Simulation summary

Task: estimate the r2SCAN+rVV10 result for InSn2I5 (I4/mcm, #140).
Answer: K0 16 GPa

Q: What does r2SCAN+rVV10 give for rhombohedral K2Sn2O3 (R-3m, #166)?
A: The K0 is 36 GPa.

Task: estimate the DFT (r2SCAN) result for Fe3Ni2 (I4/mmm, #139).
Answer: K0 182 GPa
In the lab, Fe0.60Ni0.40 (alloy, Fm-3m) shows a bulk modulus of 129 GPa (paramagnetic-state modulus).

Q: What does DFT (r2SCAN) give for Pd5ZnAs (P4/mmm, #123)?
A: The K0 is 164 GPa.

Q: What does r2SCAN+U give for Ra2MnTiO5 (Ima2, #46)?
A: The K0 is 76 GPa.

Task: estimate the r2SCAN+U result for Na3CrF6 (P21/c, #14).
Answer: K0 54 GPa

Task: estimate the DFT (r2SCAN) result for HfNiGe (Pnma, #62).
Answer: K0 172 GPa

Q: What does r2SCAN+rVV10 give for Zr2Se3S3 (Pm)?
A: The K0 is 40 GPa.

Q: What does DFT (r2SCAN) give for Ca2RuGa3 (P63/mmc)?
A: The K0 is 74 GPa.

Q: What does DFT (r2SCAN) give for NbCuSi (Pnma, #62)?
A: The K0 is 194 GPa.

Q: What does DFT (r2SCAN) give for Tb4PtZn3 (P4/mmm, #123)?
A: The K0 is 75 GPa.

Q: What does DFT (r2SCAN) give for Tm3Ir (Pnma)?
A: The K0 is 71 GPa.